{"compound": "quartz (SiO2)", "space_group": "#154", "system": "O self-interstitial neighboring an O self-interstitial (O_i–O_i), charge state 0, C1 symmetry", "method": "HSE06 at r2SCAN's lattice", "bond length O-O (at the defect) [Å]": 1.188}
{"compound": "InGaZnO4", "space_group": "#10", "system": "Al substituting for Zn neighboring an O self-interstitial (Al_Zn–O_i), row-type Ga/Zn arrangement, net charge: +1, defect symmetry: C1", "method": "HSE06 at r2SCAN's lattice", "bond length O-O (at the defect) [Å]": 1.415, "mean distance from Al to 4 O neighbours (for the defect's Al) [Å]": 1.834}
{"compound": "bixbyite In2O3", "space_group": "#206", "system": "Hf substituting for In neighboring an O self-interstitial (Hf_In–O_i), charge state +1, C1 symmetry", "method": "PBEsol at r2SCAN's lattice", "bond length O-O (at the defect) [Å]": 1.469}